DFT results

Q: What does DFT-PBE give for willemite-II Si3N4 (I-43d) (remark: doubtful)?
A: The electron effective mass is 0.82 mₑ.
Measurements on Si3N4 (amorphous) find an electron mass of 0.5 m_e (film, approximate value).

Q: What does DFT-PBEsol give for ZnInAlO4 (Imma)?
A: The electron effective mass is 0.25 mₑ.

Q: What does DFT-PBEsol give for ScZnGaO4 (R3m, rhombohedral) (at the lattice parameters of ScZnInO4)?
A: The electron effective mass is 0.23 mₑ.

Task: estimate the PBE+D3(BJ) result for BaPbF4 (P4/nmm, tetragonal).
Answer: electron effective mass 0.61 mₑ

Task: estimate the GLLB-SC result for Ba3TiO5 (I4/mcm, tetragonal) (+1% biaxial strain parallel to (110)) (remark: doubtful).
Answer: electron effective mass 1.33 mₑ

Task: estimate the PBE+D3 result for Mg3Zn5S4Se4 (Pm, monoclinic) (-0.75% uniaxial deformation along [010]).
Answer: electron effective mass 0.16 mₑ

Task: estimate the r2SCAN+D3(BJ) result for B1 silver chloride (P = 4 GPa).
Answer: electron effective mass 0.28 mₑ
In experiments on AgCl (Fm-3m) at ambient pressure, the electron mass is 0.43 m_e (polaron mass, cyclotron resonance).

Q: What does DFT (LDA) give for RbKO8Br2 (R3m, rhombohedral)?
A: The electron effective mass is 0.51 mₑ.

Task: estimate the DFT-PBEsol result for B3Sb2As (Imm2, orthorhombic) (+1.5% biaxial strain parallel to (001)).
Answer: electron effective mass 0.30 mₑ

Q: What does DFT-r2SCAN give for SnSi6C7 (R3m, rhombohedral) (+1% biaxial strain parallel to (0001))?
A: The electron effective mass is 0.39 mₑ.

Q: What does GLLB-SC give for CdZnSSe (Pmm2, orthorhombic) (+1.6% biaxial strain parallel to (001))?
A: The electron effective mass is 0.13 mₑ.

Q: What does DFT-PBEsol give for MgZnSi2N4 (Pc) (at 20 GPa)?
A: The electron effective mass is 0.39 mₑ.

Task: estimate the DFT-PBEsol result for YAlO3 (yttrium orthoaluminate) (Pnma, orthorhombic) (-2% uniaxial deformation along [001]) (remark: doubtful).
Answer: electron effective mass 2.15 mₑ

Task: estimate the GLLB-SC result for CdZnTe2 (P3m1, trigonal).
Answer: electron effective mass 0.10 mₑ

Task: estimate the DFT-PBE result for β-NaFeO2-type magnesium silicon nitride (+3% uniaxial deformation along [100]).
Answer: electron effective mass 0.35 mₑ

Task: estimate the DFT-r2SCAN result for rock-salt PbSe (Fm-3m) (-1.6% biaxial strain in the (001) plane).
Answer: electron effective mass 0.14 mₑ
In experiments on unstrained PbSe (NaCl-type, Fm-3m), the electron mass is 0.048 m_e (density-of-states).

Task: estimate the DFT-PBEsol result for Cd6S5Se (P-4m2, tetragonal).
Answer: electron effective mass 0.10 mₑ

Q: What does DFT-PBE give for Li2TaNbO6 (R3, rhombohedral) (-1% uniaxial deformation along [0001]) (remark: doubtful)?
A: The electron effective mass is 1.49 mₑ.

Task: estimate the DFT-PBEsol result for a sheet of InGaSe2 (+0.75% biaxial strain in its plane).
Answer: electron effective mass 0.16 mₑ

Q: What does DFT-PBEsol give for Zn2SSe (P3m1, trigonal) (+1% biaxial strain parallel to (0001))?
A: The electron effective mass is 0.13 mₑ.

Q: What does rSCAN give for HfSnO4 (P2/c, monoclinic)?
A: The electron effective mass is 0.44 mₑ.

Q: What does DFT-PBEsol give for RbSbF6 (rubidium hexafluoroantimonate) (R-3, rhombohedral) (-1.2% biaxial strain parallel to (10-10))?
A: The electron effective mass is 0.84 mₑ.

Task: estimate the DFT-PBEsol result for HgZnSiSe2S2 (P-4) (-3% biaxial strain in the (110) plane).
Answer: electron effective mass 0.17 mₑ

Task: estimate the DFT-PBEsol result for Sr2ScNbO6 (I4/m, tetragonal) (+1.5% uniaxial deformation along [100]) (remark: doubtful: the result may have an error that comes from the set-up or the analysis).
Answer: electron effective mass 0.77 mₑ

Q: What does DFT-PBE give for CdSSe4 (Pmn21, orthorhombic)?
A: The electron effective mass is 0.49 mₑ.

Q: What does DFT-PBE give for BVO4 (I-4) (+1.6% uniaxial strain along [110])?
A: The electron effective mass is 2.56 mₑ.

Q: What does DFT-PBEsol give for α-cristobalite-like carbon dioxide?
A: The electron effective mass is 0.92 mₑ.

Q: What does GLLB-SC give for cubic BaSnO3 (Pm-3m) (-0.5% uniaxial strain along [001])?
A: The electron effective mass is 0.21 mₑ.
Experiment gives BaSnO3 (cubic perovskite, Pm-3m) an electron mass of 0.36 m_e (film, 7.6e+20 carriers per cm³, degenerate n-type, raised by nonparabolicity).

Q: What does PBE+D3 give for GaAl2NP2 (I-4m2, tetragonal)?
A: The electron effective mass is 0.12 mₑ.

Task: estimate the DFT-PBE result for BaNaAgSnSe4 (C2, monoclinic) (P = 2 GPa).
Answer: electron effective mass 0.22 mₑ

Q: What does DFT (LDA) give for Ga2Al2SbPAs2 (Aem2, orthorhombic)?
A: The electron effective mass is 0.14 mₑ.

Q: What does GLLB-SC give for low kalsilite (KAlSiO4) (-3% biaxial strain parallel to (11-20))?
A: The electron effective mass is 0.54 mₑ.